Simulation summary

Task: estimate the DFT (PBEsol) result for B₃NP₂ (Imm2, No. 44) (+3% biaxial strain in the (100) plane) (remark: doubtful).
Answer: me* 0.36 m0

Q: What does mBJ give for MgCd₂ZnS₄ (P3m1, No. 156) (-1% uniaxial strain along [1-100])?
A: The me* is 0.30 m0.

Q: What does MS2 give for an isolated sheet of MoSe₂ (+2.25% biaxial strain in its plane)?
A: The me* is 0.45 m0.

Q: What does optB88-vdW give for Mg₄Zn₃O₇ (R3̄m, No. 166) (+2.4% biaxial strain in the (0001) plane)?
A: The me* is 0.32 m0.

Q: What does DFT (PBEsol) give for GeC₇ (P4̄3m, No. 215) (+0.5% biaxial strain in the (001) plane)?
A: The me* is 0.42 m0.

Q: What does DFT (PBEsol) give for RbO₃Br (R3m, No. 160)?
A: The me* is 0.73 m0.

Q: What does DFT (PBEsol) give for CsPbBr₂Cl (P4/mmm, No. 123) (-1.6% biaxial strain in the (100) plane)?
A: The me* is 0.19 m0.

Task: estimate the r2SCAN meta-GGA result for K4CdP2 (R-3m) (+0.8% uniaxial strain along [11-20]).
Answer: me* 0.29 m0

Task: estimate the DFT (PBEsol) result for Rb₂S₃ (Cmc2₁, No. 36).
Answer: me* 0.60 m0

Q: What does DFT (PBE) give for KYTi2O6 (P4/mmm) (on the lattice of KYHf2O6) (remark: doubtful)?
A: The me* is 0.68 m0.

Q: What does MS2 give for PbSnSTe (Amm2)?
A: The me* is 0.14 m0.

Task: estimate the r2SCAN meta-GGA result for SbAlNP (R3m, No. 160) (remark: doubtful: the gap is so narrow that the bands may be inverted).
Answer: me* 0.32 m0